Computed values

formula, system, theory, result
gas-phase oxidative addition MoHCp(CO)2 + CH3CH2I → MoH(C2H5)CpI(CO)2, -, ωB97X-D3(BJ), Hirshfeld charge on the Mo in the first reactant 0.36 e; C-I distance (reacting bond in the second reactant) 2.13 Å; C-I Mayer bond order (reacting bond in the second reactant) 1.03; Hirshfeld charge on the C at the reaction site in the second reactant -0.08 e
oxidative addition reaction Mo(CH2CHCHCH2)2 + HCl → MoH(CH2CHCHCH2)2Cl in the gas phase, -, ωB97X-D3(BJ), Hirshfeld charge on the Mo in the first reactant 0.45 e; Cl-H distance (reacting bond in the second reactant) 1.28 Å; Cl-H Mayer bond order (reacting bond in the second reactant) 0.99; Hirshfeld charge on the Cl in the second reactant -0.13 e
vapor-phase H2S addition to MoO2Cl2 producing MoO(OH)(SH)Cl2, -, ωB97X-D3(BJ), Hirshfeld charge on the Mo in the first reactant 0.89 e; H-S distance (reacting bond in the second reactant) 1.34 Å; H-S Mayer bond order (reacting bond in the second reactant) 0.99
gas-phase reaction Mo(MeCp)(CO)(NO) + Si(CH3)(OSiH3)3 → Mo(Si(OSiH3)3)(MeCp)(CH3)(CO)(NO), second reactant: a molecular model of a methyl; surface modeled: a low-k organosilicate, ωB97X-D3(BJ), Hirshfeld charge on the Mo in the first reactant 0.43 e; Si-C distance (reacting bond in the second reactant) 1.84 Å; Si-C Mayer bond order (reacting bond in the second reactant) 1.22; Hirshfeld charge on the Si at the reaction site in the second reactant 0.57 e
gas-phase reaction Mo(MeCp)(CO)(NO) + SiH3NHSiH3 → MoH(N(SiH3)2)(MeCp)(CO)(NO), second reactant: a molecular model of an imide bridge; surface modeled: silicon nitride, ωB97X-D3(BJ), Hirshfeld charge on the Mo in the first reactant 0.43 e; H-N distance (reacting bond in the second reactant) 1.01 Å; H-N Mayer bond order (reacting bond in the second reactant) 0.91